r2SCAN meta-GGA predicts that Ge at the Σ11 (113)[1-10] symmetric tilt grain boundary in fcc Ir (one solute atom per 0.86 nm²) (remark: not checked against measurements) has a solute energy at the fracture surface, left in place after cleavage, relative to substitutional solution in bulk Ir (negative = segregates) of -2.09 eV.
HSE06 ΔSCF on r2SCAN geometries gives a hydroxyl's O at interstitial H (charge -1; with two electrons trapped on metals) in amorphous In-Ga-Zn oxide (In:Ga:Zn = 5:1:6) (remark: a learned potential made the glass; without the cell's charged background, about 0.2 eV higher per unit of positive charge; most sites may ionize in a larger cell; some sites aren't minima in HSE06; most sites include a lasting rearrangement of the glass; most sites are probably less stable than at charge +1) a mean O 1s core-level binding-energy shift over 31 sites (relative to the O mean in the defect-free film) of 1.07 eV, a ΔBE(O 1s) relative to the O mean in the defect-free film (min of 31 sites) of -0.04 eV, a maximum ΔEB(O 1s) over 31 sites, referenced to the mean for O in the defect-free film of 2.45 eV, an average O 1s BE shift for the 6 sites with 2 In and 1 Zn nearest neighbors (vs. the O mean in the defect-free film) of 1.25 eV, an O 1s ⟨ΔEb⟩ over the 4 sites with bonds to 1 In, 1 Ga and 1 Zn (zero at the mean O binding energy of the film without defects) of 1.44 eV and an average O 1s BE shift for the 8 sites with 1 In and 1 Zn nearest neighbors (vs. the O mean in the defect-free film) of 0.58 eV.
r2SCAN+rVV10 predicts that the reaction O-Mn(C5H5)* + N2H4 → O-Mn(NHNH2)* + CpH (co-reactant's ligand exchange; following O-H* + MnCp2 → O-Mn(C5H5)* + CpH; the grafted Mn is bonded to one O and one OH of the surface) on α-cristobalite SiO2(101) with 4.9 Q3 silanols (single Si-OH) per nm² (1.63 nm² surface cell) (remark: the reference surface isn't in its lowest form) has a zero-point correction to Ea from the adsorbed state of -0.16 eV, a ΔE_ZPE of the TS with respect to the separated reactants of -0.07 eV and a zero-point energy correction to the adsorption energy before reaction of 0.09 eV.
r2SCAN-D4/SMD//B3LYP-D4 predicts that Si–C acid hydrolysis by H3O⁺(aq) in SiC or SiCO modeled as a SiF3-CH2Si(OH)3 cluster (associative pathway, 3 additional explicit waters, etchant concentration 1 mol/L) (remark: this method missed its lab check; probably too high, as the hydronium must stay beside the bond) has a Gibbs free energy barrier at 25 °C (largest rise from the reactants or any preceding minimum) of 163.6 kJ/mol and a per-bond log10 TST rate (rate in s⁻¹) for 1 M etchant at T = 25 °C of -15.9.
HSE06 hybrid DFT gives an O vacancy near the interface of nitrided SiO2 on 4H-SiC(11-20) (at a depth of 2.6 Å in amorphous SiO2 from interface 1, 2-fold coordinated by Si) (remark: one site in one model; one charge is only metastable; a charge may be bound only by the small cell; this method missed its lab check; includes rebonding) a mass-weighted atomic displacement on charge capture or emission, ΔQ (+1/0) of 17.0 amu^½ Å.
HSE06 hybrid DFT predicts that interstitial N near the interface of SiO2 on Si3N4 (3.1 Å into the amorphous Si3N4 from interface 1, bonded to 1 N + 2 Si at charge +1, bonded to 3 Si at charge -3) (remark: one site in one model; a metastable level; this method missed its lab check) has a (-1/-2) charge transition level above the a-Si3N4 VBM of 3.37 eV, an Ec − E(-1/-2), amorphous Si3N4 of 1.07 eV, a (-1/-2) charge transition level above the a-SiO2 VBM of 5.79 eV, an Ec − E(-1/-2), amorphous SiO2 of 1.68 eV, a (-2/-3) charge transition level above the a-Si3N4 VBM of 3.10 eV and an Ec − E(-2/-3), amorphous Si3N4 of 1.34 eV.
r2SCAN+rVV10 gives the band of the antisymmetric N-H stretch of weakly hydrogen-bonded NH2 bonded to Si (5 modes per cell) at the reacting site before the step N-MoF5* + N2H4 → N-MoF4(NHNH2)* + HF (earlier: MoF6 binds at N-H and loses F as HF; one surface proton had also moved) on (0001)-oriented β-Si3N4 with 6.0 NH2 and 6.0 NH surface species per nm² (cell area 1.5 nm²) (remark: such values missed their lab check in r2SCAN+rVV10) a min. harmonic freq. in the band of 3587 cm-1 and a harmonic vibrational frequency of the band's highest mode of 3631 cm-1.
ωB97M-V/SMD//B3LYP-D4 gives the aqueous cleavage of the Si-C bond of Si(OH)2F-CH2SiH3 (a cluster model of SiC or SiCO) by HF with H3O⁺ (explicit solvation by 3 extra waters, 1 molar etchant in preassociated form, associative channel) (remark: this method missed its lab check) a ΔE_elec of the reactant complex vs. separated reactants of -37.2 kJ/mol, an electronic energy change from the isolated reactants to the first TS (silicon–fluorine bond formation and hydrogen transfer) of -11.4 kJ/mol, an electronic energy ΔE of the addition intermediate referenced to the free reactants of -40.0 kJ/mol, an electronic energy of TS2 (Si-C bond cleavage and H transfer) relative to the separated reactants of 76.5 kJ/mol and a ΔE_elec of the product complex vs. separated reactants of -137.6 kJ/mol.